Q: What does r²SCAN give for HfMnAs (#62)?
A: The net magnetic moment μ is 0.00 Bohr magnetons per atom.

Q: What does r²SCAN+rVV10 give for In2SiTe5 (P21)?
A: The net magnetic moment μ is 0.00 Bohr magnetons per atom.

Q: What does r²SCAN+rVV10 give for MoCoPd₃P₅ (#11)?
A: The net magnetic moment μ is 0.00 Bohr magnetons per atom.

Q: What does r²SCAN+U give for Sr₂Ti₂AsF₅ (#42)?
A: The net magnetic moment μ is 0.00 Bohr magnetons per atom.

Task: estimate the r²SCAN+rVV10 result for SrSn₂ (#164).
Answer: net magnetic moment μ 0.00 Bohr magnetons per atom

Task: estimate the r²SCAN+rVV10 result for BaZrSe2S (Pnma).
Answer: net magnetic moment μ 0.00 Bohr magnetons per atom

Q: What does r²SCAN give for SrTi₃Au₅ (#63)?
A: The net magnetic moment μ is 0.00 Bohr magnetons per atom.

Task: estimate the r²SCAN+rVV10 result for ZnSn₂SiO₅ (#4).
Answer: net magnetic moment μ 0.00 Bohr magnetons per atom

Task: estimate the r²SCAN result for AlTiGeF₉ (#196).
Answer: net magnetic moment μ 0.00 Bohr magnetons per atom

Task: estimate the r²SCAN result for Ca₃WInAs₅ (#176).
Answer: net magnetic moment μ 0.00 Bohr magnetons per atom

Q: What does r²SCAN+U give for potassium copper trichloride (KCuCl₃) (#62)?
A: The net magnetic moment μ is 0.00 Bohr magnetons per atom.

Q: What does r²SCAN give for NbMoMnB₂ (#127)?
A: The net magnetic moment μ is 0.50 Bohr magnetons per atom.

Task: estimate the r²SCAN result for magnesium metagermanate (MgGeO₃) (#194).
Answer: net magnetic moment μ 0.00 Bohr magnetons per atom

Q: What does r²SCAN+rVV10 give for La₂VTe₅ (#1) (remark: the magnetic order is undecided)?
A: The net magnetic moment μ is 0.21 Bohr magnetons per atom.

Q: What does r²SCAN give for Hf₅Nb₃ (#59)?
A: The net magnetic moment μ is 0.00 Bohr magnetons per atom.

Q: What does r²SCAN+rVV10 give for Cu₃AlAs₂ (#12)?
A: The net magnetic moment μ is 0.00 Bohr magnetons per atom.

Task: estimate the r²SCAN result for Sr₃La₂As₄ (#166).
Answer: net magnetic moment μ 0.00 Bohr magnetons per atom

Q: What does r²SCAN+rVV10 give for Bi₄OTe₃IF₃ (#8)?
A: The net magnetic moment μ is 0.00 Bohr magnetons per atom.

Q: What does r²SCAN give for MnNb₆O₄ (#123)?
A: The net magnetic moment μ is 0.00 Bohr magnetons per atom.

Q: What does r²SCAN give for NiZnP₂ (#164)?
A: The net magnetic moment μ is 0.00 Bohr magnetons per atom.

Task: estimate the r²SCAN result for LaNbO (#11).
Answer: net magnetic moment μ 0.00 Bohr magnetons per atom

Q: What does r²SCAN give for Ti₇Ge (#225)?
A: The net magnetic moment μ is 0.00 Bohr magnetons per atom.

Q: What does HSE give for SrCdSb₂O₇ (#74)?
A: The net magnetic moment μ is 0.00 Bohr magnetons per atom.

Q: What does r²SCAN+U give for ZnPtCrO3 (R3m) (remark: the magnetic order is undecided)?
A: The net magnetic moment μ is 0.25 Bohr magnetons per atom.